Computed values

formula; symmetry; theory; remark; result
Li2MnO2; P1; r2SCAN+rVV10; -; "maximum on-site magnetic moment 3.60 Bohr magnetons; spontaneous magnetization 0.00 T; magnetic energy difference ΔE = E_other − EFM (lowest-energy other order) -66.4 meV per magnetic atom"
Hg2FeWO6; P-1; r2SCAN+U; -; "maximum on-site magnetic moment 3.98 Bohr magnetons; spontaneous magnetization 0.00 T; magnetic energy difference ΔE = E_other − EFM (lowest-energy other order) -24 meV per magnetic atom"
FeIrSbO6; P-421m; r2SCAN meta-GGA; -; "maximum on-site magnetic moment 3.87 Bohr magnetons; spontaneous magnetization 0.00 T; magnetic energy difference ΔE = E_other − EFM (lowest-energy other order) -137.2 meV per magnetic atom"
BeMnAl2O6; P-1; r2SCAN meta-GGA; -; "maximum on-site magnetic moment 2.49 Bohr magnetons; spontaneous magnetization 0.00 T; magnetic energy difference ΔE = E_other − EFM (lowest-energy other order) -5 meV per magnetic atom"
GdB3O6; P21; r2SCAN meta-GGA; the magnetic order is undecided; "maximum on-site magnetic moment 6.88 Bohr magnetons; spontaneous magnetization 0.96 T; magnetic energy difference ΔE = E_other − EFM (lowest-energy other order) 0.0 meV per magnetic atom"
TcO3; P6/mmm; r2SCAN meta-GGA; the magnetic order is undecided; "maximum on-site magnetic moment 0.22 Bohr magnetons; spontaneous magnetization 0.10 T; absolute DOS spin polarization at EF 71 %; magnetic energy difference ΔE = E_other − EFM (lowest-energy other order) 3 meV per magnetic atom"
Cs2MoBr4; P4/mmm; r2SCAN+rVV10; -; "maximum on-site magnetic moment 0.76 Bohr magnetons; spontaneous magnetization 0.00 T; magnetic energy difference ΔE = E_other − EFM (lowest-energy other order) -136 meV per magnetic atom"
Ba2FeTiO6; R-3m; r2SCAN meta-GGA; -; "maximum on-site magnetic moment 3.94 Bohr magnetons; spontaneous magnetization 0.00 T; magnetic energy difference ΔE = E_other − EFM (lowest-energy other order) -10 meV per magnetic atom"
GdPtCu2Zn2; C2221; r2SCAN+rVV10; -; "maximum on-site magnetic moment 7.04 Bohr magnetons; spontaneous magnetization 0.00 T; absolute DOS spin polarization at EF 0.0 %; magnetic energy difference ΔE = E_other − EFM (lowest-energy other order) -8 meV per magnetic atom"
EuCuBeSi2; I-4m2; r2SCAN meta-GGA; -; "maximum on-site magnetic moment 6.67 Bohr magnetons; spontaneous magnetization 0.99 T; absolute DOS spin polarization at EF 54 %; magnetic energy difference ΔE = E_other − EFM (lowest-energy other order) 1.3 meV per magnetic atom"
MgFeMo2O8; P1; r2SCAN+U; -; "maximum on-site magnetic moment 3.88 Bohr magnetons; spontaneous magnetization 0.00 T; magnetic energy difference ΔE = E_other − EFM (lowest-energy other order) -64 meV per magnetic atom"
T′-type La3Ni2O6; -; DFT (PBE); -; "maximum on-site magnetic moment 0.45 Bohr magnetons; spontaneous magnetization 0.07 T; absolute DOS spin polarization at EF 53 %; magnetic energy difference ΔE = E_other − EFM (lowest-energy other order) 0.0 meV per magnetic atom"
Sr2VMoO6; I4/m; r2SCAN+U; -; "maximum on-site magnetic moment 1.35 Bohr magnetons; spontaneous magnetization 0.00 T"
GdHg; Pm-3m; DFT (PBE); -; "maximum on-site magnetic moment 7.13 Bohr magnetons; spontaneous magnetization 1.62 T; absolute DOS spin polarization at EF 35 %; magnetic energy difference ΔE = E_other − EFM (lowest-energy other order) 14 meV per magnetic atom"
Tc2GaC; P63/mmc; r2SCAN meta-GGA; -; "maximum on-site magnetic moment 0.54 Bohr magnetons; spontaneous magnetization 0.35 T; absolute DOS spin polarization at EF 12 %; magnetic energy difference ΔE = E_other − EFM (lowest-energy other order) 21 meV per magnetic atom"
Cr2H(NH2)5; Pm; r2SCAN+rVV10; -; "maximum on-site magnetic moment 2.18 Bohr magnetons; spontaneous magnetization 0.00 T; magnetic energy difference ΔE = E_other − EFM (lowest-energy other order) -144 meV per magnetic atom"